compound  system  functional  remark  oxygen-17 quadrupolar coupling C_Q [MHz]
amorphous InGaZnO4 (cooled at 3 K/ps)  O atom (bonded to 1 In and 2 Ga; 2.88 Å from the defect) at an O vacancy holding one H (charge -1; as H on metal; the missing O was bonded to 2 In and 1 Ga; nearest metals Ga at 1.7 Å, In at 1.8 Å, In at 2.2 Å, Ga at 3.3 Å and Zn at 3.5 Å)  LAK on r2SCAN geometries  such values missed their lab check; a learned potential made the glass; it may ionize in a larger cell; metals trap two of the electrons, and in HSE06 such forms are almost never as stable as charge +1  4.19